Computed values

| Formula | Space group | System | Functional | Remark | Formation energy [eV per atom] | expt. |
|---|---|---|---|---|---|---|
| Ho2Ni3Ga9 | Cmcm | - | PBE | - | -0.5 | - |
| Al2 Ga1 Sb4 Tl1 | P-4m2 | - | r2SCAN | - | -0.2 | - |
| Pt2Ge | Pnma | - | PBEsol | doubtful | -0.4 | - |
| Al1 B2 N4 Y1 | Pm | - | PET-OMat-S (machine-learned potential) | - | -1.0 | - |
| Hg1 Mg3 S1 Se1 Te2 | P3m1 | - | MACE-MPA-0 (machine-learned potential) | - | -0.9 | - |
| Al1 As1 In3 P3 | Amm2 | - | PET-OMat-S (machine-learned potential) | - | -0.1 | - |
| Cl6 Pb2 Sr1 | I4/mmm | - | LDA | - | -1.6 | - |
| MnHg3 | P4/mmm | - | PBE | - | 0.3 | - |
| N3 Sc2 Y1 | Cmcm | - | LDA | doubtful: it includes the strain energy of another functional's geometry | -2.0 | - |
| Au6 In1 Sn1 | P4/mmm | - | BLYP | - | 0.0 | - |
| Nb1 Ru5 Ta2 Ti2 | P4/mmm | - | PBEsol | - | -0.5 | - |
| calcium acetylide | P-1 | P-1 configuration 1 prior to optimization | r2SCAN | doubtful: it includes the strain energy of another functional's geometry | -0.2 | CaC2 (C11, I4/mmm): formation enthalpy -59.8 kJ/mol (298 K) |